Formula; Case; Functional; Shortest Be-Mo distance from the solute [Å]; Bader charge of the Be solute [e]; Voronoi volume of the Be solute [Å³]
sigma-9 (114)[1-10] symmetric tilt grain boundary in bcc Mo containing Be; most stable site, one solute atom per 0.84 nm²; r2SCAN; 2.50; 0.72; 13.6